Computed values

crystal & symmetry & case & method & remark & work function [eV] \\
\hline
Ti2VMo2 & R-3m & (0001) surface, 9.0 Å film & DFT (r2SCAN) & - & 3.48 \\
IrRhGe$_{4}$ & I4$_{1}$/amd, No. 141 & (110)-oriented surface, 8.3 Å slab & rVV10 & - & 4.81 \\
Ti$_{4}$In$_{2}$C & I4$_{1}$/amd, No. 141 & (001)-oriented surface, 19.1 Å slab & DFT-PBEsol & - & 4.02 \\
MgNi & P63/mmc & (10-10) surface, 4.3 Å film & DFT-PBEsol & - & 3.79 \\
AgCu & P4/mmm, No. 123 & (110)-oriented surface, 6.1 Å slab & DFT-PBEsol & - & 4.63 \\
NbV$_{6}$Mo$_{2}$ & C2/m, No. 12 & (100)-oriented surface, 9.1 Å slab & rev-vdW-DF2 & - & 4.18 \\
LaRhIn & P-62m, No. 189 & (10-10)-oriented surface, 19.6 Å slab & MS0 & - & 2.78 \\
VRh$_{2}$Ga & P4/mmm, No. 123 & (110)-oriented surface, 7.9 Å slab & DFT (LDA) & - & 4.96 \\
ordered IrIn$_{0.2}$Al$_{0.8}$ & P4/mmm, No. 123 & (101)-oriented surface, 8.8 Å slab & r²SCAN+SOC & - & 4.07 \\
ScHfP$_{2}$ & R-3m, No. 166 & (10-10)-oriented surface, 4.2 Å slab & MS0 & - & 3.87 \\
Au4Ag5In & - & (100) film, about 7 Å thick (on the ordered crystal's own axes), with Cu for the outermost Ag & DFT (r2SCAN) & - & 4.51 \\
FePt$_{2}$Ni$_{6}$ & C2/m, No. 12 & (001)-oriented surface, 14.4 Å slab & hybrid DFT (HSE06) & - & 4.71 \\
Fr2WBr6 & Fm-3m & (111) surface, 12.3 Å film & r²SCAN+rVV10 & - & 4.06 \\
ZrMn$_{6}$Ge$_{6}$ & P6/mmm, No. 191 & (10-11)-oriented surface, 7.7 Å slab & DFT (r2SCAN) & doubtful & 4.53 \\
BaPt$_{3}$ & R-3m, No. 166 & (10-10)-oriented surface, 6.6 Å slab & DFT-PBEsol & - & 3.77 \\
LaScPd$_{2}$Ga$_{2}$ & - & (10-10) surface slab, about 12 Å thick, with indium in place of the outermost gallium & hybrid DFT (HSE06) & - & 4.35 \\